Calculated properties

DFT (PBEsol) run on InAlN2 (space group Pna21), (010) surface, 16.6 Å film finished: CBM depth below vacuum = 4.31 eV
HSE06 hybrid DFT run on NiPt3O8, neutral missing Pt atom in a sheet, 36-atom simulation cell (remark: doubtful) finished: CBM depth below vacuum = 7.18 eV
HSE06 hybrid DFT run on Ag2K2GeS4 (001) surface (space group No. 70), 20.7 Å thin film finished: CBM depth below vacuum = 2.51 eV
DFT (PBEsol) run on hafnium disulphide (HfS2) (space group No. 227), (001) facet, 10.2 Å thin film finished: CBM depth below vacuum = 5.21 eV
HLE17 run on AlIn4PSb4 (010) surface (space group No. 44), 11.2 Å thin film finished: CBM depth below vacuum = 4.74 eV
r2SCAN+rVV10 run on Sc3BC3 (space group P4/mmm), (110) surface, 4.7 Å film finished: CBM depth below vacuum = 3.49 eV
DFT-LDA run on hexagonal potassium bismuthide (0001) surface (space group No. 194), 16.3 Å thin film finished: CBM depth below vacuum = 1.56 eV
HSE06+SOC run on cobalt trichloride (CoCl3), neutral Cl on the Co site in a sheet, 32-atom simulation cell finished: CBM depth below vacuum = 6.50 eV
HISS+SOC run on ZnCs4As2 (11-20) surface (space group No. 166), 9.2 Å thin film finished: CBM depth below vacuum = 1.87 eV
HSE06@PBE run on α-CsReO4 (space group I41/amd), (001) surface, 14.7 Å film finished: CBM depth below vacuum = 2.67 eV
r2SCAN meta-GGA run on SrSnO3 (space group Cmcm), (110) surface, 12.2 Å film finished: CBM depth below vacuum = 2.61 eV
HSE06 hybrid DFT run on Al2GaN2P (11-20) surface (space group No. 156), 6.7 Å thin film finished: CBM depth below vacuum = 3.62 eV
r2SCAN+D3(BJ) run on BiYO4 (010) surface (space group No. 15), 5.5 Å thin film finished: CBM depth below vacuum = 5.51 eV
DFT (PBEsol) run on Hg4CdS2Se3 (100) surface (space group No. 44), 4.3 Å thin film finished: CBM depth below vacuum = 4.29 eV
r2SCAN+SOC run on Cs2SnCl6 (space group P-3m1), (10-10) surface, 6.2 Å film finished: CBM depth below vacuum = 3.09 eV
HSEsol run on Y2Ge3N4O3 (space group P-421m), (100) surface, 3.9 Å film finished: CBM depth below vacuum = 2.42 eV
HSE06 hybrid DFT run on AgScSrSSe2 (110) surface (space group No. 63), 3.8 Å thin film finished: CBM depth below vacuum = 3.21 eV
SCAN+rVV10 run on Al3InAs3Sb (11-20) surface (space group No. 160), 4.2 Å thin film finished: CBM depth below vacuum = 3.67 eV
HSE06 hybrid DFT run on In2SnS (space group I-42d), (110) surface, 8.8 Å film finished: CBM depth below vacuum = 3.66 eV
HISS run on Pb2SrO2Cl2 (space group No. 12), nanosheet, 1-layer slab finished: CBM depth below vacuum = 2.69 eV
r2SCAN meta-GGA run on Cu3Nb2O8 (space group P-1), (001) surface, 17.3 Å film (remark: not the ground state) finished: CBM depth below vacuum = 6.76 eV
r2SCAN meta-GGA run on TlF (space group Pmmn), (010) surface, 17.8 Å film finished: CBM depth below vacuum = 2.63 eV
HSE03 run on lutetia (Lu2O3) (space group No. 167), (0001) facet, 9.8 Å thin film finished: CBM depth below vacuum = 1.12 eV; vs observed: Lu2O3 (Ia-3): electron affinity 2 eV
HISS run on InNa5S4 (001) surface (space group No. 11), 15.6 Å thin film finished: CBM depth below vacuum = 1.52 eV
DFT (PBEsol) run on BiIrO4 (001) surface (space group No. 14), 3.7 Å thin film finished: CBM depth below vacuum = 4.78 eV
HSE06 hybrid DFT run on ordered SnS1.5Se0.5, nanosheet finished: CBM depth below vacuum = 5.02 eV
HSE06 hybrid DFT run on OsCs2Cl5Br (100) surface (space group No. 107), 10.9 Å thin film finished: CBM depth below vacuum = 4.93 eV
sX-LDA run on PbMgSe2 (11-20) surface (space group No. 160), 8.0 Å thin film finished: CBM depth below vacuum = 3.22 eV
r2SCAN meta-GGA run on UO2Br, nanosheet finished: CBM depth below vacuum = 5.76 eV
HISS run on Al4GaAs2Sb3 (100) surface (space group No. 119), 8.4 Å thin film finished: CBM depth below vacuum = 3.97 eV
DFT (PBEsol) run on Rb2PoCl6 (101) surface (space group No. 87), 6.0 Å thin film finished: CBM depth below vacuum = 3.40 eV
r2SCAN meta-GGA run on HgBa2O2Br2 (010) surface (space group No. 12), 6.4 Å thin film finished: CBM depth below vacuum = 1.63 eV